DFT results

r²SCAN predicts that the 99Ru Mössbauer spectrum of La3RuIn (space group P2_1/m) has an isomer shift against Ru metal (Ru) of -0.04 mm/s, a quadrupole coupling (Ru) of -1.18 mm/s, a field gradient Vzz (Ru) of -15.2 ×10²¹ V/m² and a field gradient's asymmetry (Ru) of 0.17.
r2SCAN+U gives RbCr3F9 (space group P6/mmm) an interband ε2 (3 eV) of 0.02 and an interband ε2 (5 eV) of 0.08.
r2SCAN+U predicts that Na2FeReO6 (space group R-3) has a largest spin moment within a sphere of 4.00 μB.
r2SCAN+rVV10 predicts that Ba5AuP (space group P2_1/m) has a spin polarisation at Fermi level of -61 %.
r2SCAN+rVV10 shifted to the HSE06 gap predicts that CsRa2I5 (space group Immm) has a refractive index at 589 nm (along a) of 1.90, a refractive index at 589 nm (along b) of 1.93 and a refractive index at 589 nm (along c) of 1.94.
r²SCAN predicts that Y2AgC (space group R-3m) has a log moment slope with log volume of 0.98 and a hydrostatic bulk modulus of 73.4 GPa.
r²SCAN predicts that Rh4PtZn2Sn (space group P4/mmm) has a resistivity times mean free path along worst axis of 28.4 ×10⁻¹⁶ Ω m².
r²SCAN gives Ba2Ir3InSn4 (space group P-4m2) a colour CIELAB (L*) of 78, a colour CIELAB (a*) of 1, a colour CIELAB (b*) of 18 and a colour CIELAB (C*) of 18.
r²SCAN gives lithium hexafluorogallate (space group Pna2_1) a bulk over shear modulus of 1.84, a longitudinal sound speed of 5.64 km/s, a transverse sound speed of 3.16 km/s, a mean sound speed of 3.52 km/s, a Debye temperature of 489 K and a minimum lattice thermal conductivity of 1.5 W/(m K).
r²SCAN predicts that AgCd(SO4)2 (space group C2/m) has an energy above hull of 12 meV/atom, a cohesive energy of 3.98 eV/atom and a density of 4.29 g/cm³.
r2SCAN+U gives Li4Cr3Nb2V3O16 (space group Cm) an energy above hull of 6 meV/atom and a density of 4.50 g/cm³.
r²SCAN predicts that Pd8Cu2Ge (space group C2/m) has an absorption of a small sphere in water (400 to 700 nm) of 18 μm²/μm³ and an absorption of a small sphere in water (700 to 1350 nm) of 3.8 μm²/μm³.